Compound	Symmetry	Case	Method	Remark	Result
amorphous In-Ga-Zn oxide (In:Ga:Zn = 3:2:1)	-	O atom (bonded to 1 In, 1 Ga and 2 Zn at 1.82 to 2.36 Å), defect-free, quenched sample 8	LAK on r2SCAN geometries	such values missed their lab check; a learned potential made the glass	¹⁷O C_Q -2.74 MHz
HfZrO4	P21	Pt on Zr's site, an ordered alloy	DD-RSH-CAM	this charge state isn't settled	shortest Pt–O separation, defect charge +4 1.89 Å; Pt dopant offset from the lattice site at q = +4 0.33 Å
zinc-blende CdTe	F-43m	Te on Cd's site, charge 0, atom: Te with 3 Cd at 2.76 Å, 2.8 Å from the defect	r²SCAN	-	net Bader charge on Te in the ground state -0.55 e; change in Te Bader charge relative to the perfect crystal 0.05 e
polar o-ZrO2 co-doped on the cation sublattice with Sr (6.25%) and Ta (12.5%)	-	cell and ions relaxed to zero stress, single Zr26Ta4Sr2O64 SQS cell	HSE06	not checked against measurements	direction-averaged optical permittivity 4.67
*BHCl → *BH + *Cl over Rh(100)	-	-	harmonic transition-state theory on r2SCAN+rVV10//rev-vdW-DF2	the same calculation in rev-vdW-DF2 missed its lab check on barriers	log10 of the forward rate coefficient in s⁻¹ at 200 °C 12.7; log10 of the forward rate coefficient in s⁻¹ at 300 °C 12.7; log10 of the forward rate coefficient in s⁻¹ at 400 °C 12.7; log10(k_rev/s⁻¹) at 300 °C, per site at unit coverages -1.6
monoclinic zirconium oxide	P21/c	N-for-O substitution, at the O site with 3 Zr neighbors (average distance 2.09 Å), spin moment 1 μB in the +2 charge state and 0 μB in the +1 charge state, with the +2 charge state in a metastable structure	DD-r2SCAN	one charge is never the lowest (negative U)	configuration coordinate displacement ΔQ for the +2/+1 transition 2.13 amu^½ Å; largest atomic displacement between the +2 and +1 charge states 0.17 Å
indium zinc oxide (amorphous, 5 In per 1 Zn)	-	In atom (neighbours O at 2.04, 2.11, 2.15, 2.19 and 2.55 Å; nearest metal In at 3.21 Å; 2.26 Å from the defect) at an O vacancy with one H 2.6 Å away (charge 0; as H on metal; the missing O was bonded to 3 In; the metals nearest to the vacant site are In at 2.0 Å, In at 2.1 Å, In at 2.3 Å, Zn at 3.3 Å and Zn at 3.3 Å)	HSE06 on r2SCAN geometries	a learned potential made the glass; it may ionize in a larger cell; this form is never the stable one in HSE06	s-orbital spin population in the atom's PAW sphere 0.015 electrons; atomic p spin population (PAW sphere) 0.005 electrons; d contribution to the atomic spin moment inside the PAW sphere 0.004 electrons
MoF6 on hydroxylated wurtzite ZnO (10-10) with 3.0 on-top OH, 3.0 bridging OH and 3.0 co-adsorbed H2O molecules per nm²	-	adsorbed as the whole molecule, 0.75 per square nanometre	r2SCAN+rVV10	at best metastable, as a reacted form is lower in r2SCAN+rVV10; a bond of the surface opens	surface deformation energy 3.88 eV; ΔE_def of the adsorbate 3.84 eV; adsorbate-surface interaction energy E_int at the adsorbed geometry -9.55 eV; nonlocal dispersion contribution to the adsorption energy -0.39 eV
reconstructed β-Si3N4(0001) (clean) after replacing 2 N by 3 O at 5.3 places/nm²	-	1.50 nm² supercell	r2SCAN+rVV10	a rebuilt layer, which a real surface needn't reach; the slab may be too thin	number of severed backbonds in the slab cell 2
Si(100)-(2×1), with one Cl on each dimer atom	-	Al atom (in C6H18AlN3; bonded to 3 N, and to Cl of the surface) of reacted Al(NMe2)3 (turned into C6H18AlClN3 (with Cl from the slab, on Si)), coverage 0.85 per nm²	r2SCAN ΔSCF on r2SCAN+rVV10 geometries	not checked against measurements; other products may be lower	core-level Al 2p3/2 binding-energy shift (relative to Al bonded to 3 N in gaseous Al(NMe2)3) -0.50 eV; initial-state part of the Al 2p3/2 shift (relative to Al bonded to 3 N in gaseous Al(NMe2)3) 0.87 eV; final-state (screening) part of the Al 2p3/2 shift (relative to Al bonded to 3 N in gaseous Al(NMe2)3) -1.37 eV
the reaction TiCpCl3* → TiCpCl2* + Cl* on Al-terminated Al3Ti(110) precovered with 5.0 C2H5 per nm²	-	1.4 nm² cell	rev-vdW-DF2	this method missed its lab check on clean surfaces' barriers; the program warned about an electronic state; the layer rearranges into a higher form than its reference, and a lower one may exist; it binds differently on the clean surface	ΔΔE_TS (covered − clean, each vs. gas phase) 0.86 eV
Al vacancy near the interface of SiO2 on the polar faces of Al0.25Ga0.75N	-	3.9-Å depth in Al0.25Ga0.75N relative to interface 2, (000-1) (N-polar) Al0.25Ga0.75N face adjoining SiO2, bonded to 4 N atoms	HSE06	one site in one model; the defect moves or rebonds away from this site	total spin magnetization in charge state +4 1 Bohr magnetons; shortest N-N distance across the vacancy in charge state +4 1.26 Å; peak single-atom spin from Hirshfeld population analysis, on N, in the +4 charge state 0.73 Bohr magnetons